Computed values

Within PBE, HoNiSi (space group No. 62) (remark: 4f levels left out) is found to have a calculated k-mesh bandgap (can be wider than the actual bandgap, values under 0.1 eV given as 0) of 0.00 eV.
La2ZnHfO6 (space group Fm-3m) was studied in PBE+U, where its calculated band gap equals 2.0 eV.
Within PBE+U, Rb₅GdMo₄O₁₆ (space group No. 10) is found to have a volume of 19 Å³/atom.
Within PBE, SnGe₃Si₂N₈ (space group No. 6) is found to have a calculated direct gap Eg,dir of 2.086 eV.
WNbGe2Si2 (space group P4mm) was studied in PET-MAD-S 1.6 (machine-learned potential) (remark: without LO-TO splitting), where its highest-frequency Γ mode without LO–TO splitting equals 347 cm⁻¹.
InGa₄P₃As₂ (space group No. 160) (biaxial ε∥ = -2%, (101̄0) plane) was studied in PBEsol, where its unit-cell parameter c equals 47.72 Å, its mass density equals 4.906 g/cm3, its avg. NN distance rNN equals 2.362 Å, its shortest P nearest-neighbour distance equals 2.314 Å, its largest P–ligand distance in the first coordination shell equals 2.469 Å and its εzz (z normal to the (101̄0) plane) equals 1.325 %.
TaMoPt₂ (space group No. 25) was studied in r2SCAN, where its DOS near EF (about ±0.2 eV) equals 0.440 states/eV per atom and its ⟨vF⟩ equals 5.506 10⁵ m/s.
Within PET-OMAD-S (machine-learned potential), ordered AlP₀.₅As₀.₅ (space group No. 115) is found to have a volume of 22 Å³/atom.
ordered CdS₀.₂Te₀.₈ (space group No. 160) was studied in LDA (remark: doubtful: the gap is so narrow that the bands may be inverted), where its directional harmonic mean hole mass ⟨1/mh*⟩⁻¹ equals 0.116 m₀.
GdRu₂Pb₂ (space group No. 139) was studied in PBEsol, where its DOS near EF (about ±0.2 eV) equals 0.917 states/eV per atom, its spin polarisation in the vicinity of the Fermi level equals -27.02 % and its maximum local spin moment equals 6.754 μ_B.
Within PBE, SnZn₃O₄ (space group No. 156) (remark: doubtful: the gap is so narrow that the bands may be inverted) is found to have a directional harmonic mean hole mass ⟨1/mh*⟩⁻¹ of 0.896 m₀.
Within GFN1-xTB (tight binding), ordered Si₀.₃₇₅Ge₀.₆₂₅ (space group No. 215) (remark: without LO-TO splitting) is found to have a highest-frequency Γ mode without LO–TO splitting of 327 cm⁻¹.
Within r2SCAN+D3(BJ), CuMg (space group Pm-3m) (+0.75% shear strain between [001] and [110]) is found to have a calculated band gap of 0.0 eV.
Within PBE+D3(BJ), ZnPb₃O₄ (space group No. 99) (uniaxial strain ε = +0.5% along [100]) (remark: without LO-TO splitting) is found to have a highest-frequency Γ mode without LO–TO splitting of 483 cm⁻¹.
Ta2NbGe6 (space group C222) was studied in rSCAN, where its calculated band gap equals 0.0 eV.
Within GW (G0W0@PBE), NaBiF₄ (sodium bismuth fluoride) (space group No. 166) is found to have a calculated direct gap Eg,dir of 7.166 eV.